We ran HSEsol on Hf1 Nb1 S6 Sn1 (space group P312) and found that its theoretical VBM–CBM gap is 0.00 eV.

We ran TASK on neutral interstitial Cu (Cuᵢ) in ordered Mg₀.₁₂₅Zn₀.₈₇₅S₀.₁₂₅Se₀.₈₇₅ (space group Cm) (32-atom host supercell) and found that its theoretical largest eigenvalue gap in the neighborhood of the Fermi level is 2.573 eV and its theoretical HOMO-LUMO gap is 0.000 eV.

When the (010) surface of Ta5Co (space group Cmmm) (6.6 Å film) is calculated with r2SCAN meta-GGA, the E_vac − E_F is 4.73 eV.

We ran r2SCAN meta-GGA on Ba4Sn3TeS12 (space group Pm) and found that its photon energy at which the absorption coefficient reaches 10 μm⁻¹ is 2.485 eV, its 589 nm reflectivity is 26.25 %, its n at 589 nm is 3.070, its imaginary refractive index (589 nm) is 0.294, its n at 193 nm is 2.044 and its imaginary refractive index (193 nm) is 2.101.